DFT results

When a neutral Li vacancy (V_Li) in tetragonal ordered KNa0.5Li0.5Te (P-4m2, #115) (48-atom cell, from the pure elements) is calculated with PET-MAD-S 1.6 (machine-learned potential), the formation energy is 1.96 eV. We ran r2SCAN+SOC on a neutral Nb antisite on the Zn site (Nb_Zn) in tetragonal Nb2Rh9Zn (P4/mmm, #123) (48-atom cell, from the pure elements) (remark: doubtful: it includes the strain energy of another functional's geometry) and found that its formation energy is -1.63 eV. When a neutral Pd vacancy (V_Pd) (site 2 of 5) in tetragonal MgSc3Pd12 (P4/mmm, #123) (32-atom cell, from the pure elements) is calculated with PET-OMat-S (machine-learned potential), the formation energy is 1.39 eV. We ran rev-vdW-DF2 on a neutral C vacancy (V_C) in tetragonal Si11C (P-4m2, #115) (48-atom cell, Si-rich) (remark: doubtful: it includes the strain energy of another functional's geometry) and found that its formation energy is 2.03 eV.